r2SCAN predicts that tin at the titanium position in tetragonal InTiSc2O (P4/mmm) (1 out of 6) has a substitution energy of 1.24 eV.

r2SCAN gives silver at the zinc position (9-fold site) in orthorhombic Zn5Rh2La (Immm) (1 out of 20) a density of states within about 0.4 eV of the Fermi level of 0.438 states/eV per atom.

r2SCAN predicts that a (11-20) slab of hexagonal BiZnFr (P-6m2) (11.7 Å thick film) has an electron affinity of 2.76 eV.

r²SCAN+D3(BJ)-ATM gives a neutral silver antisite on the palladium site in rhombohedral AgPd2La3 (R-3c) (calculated in a cell of 24 atoms) a density of states within about 0.4 eV of the Fermi level of 0.881 states/eV per atom.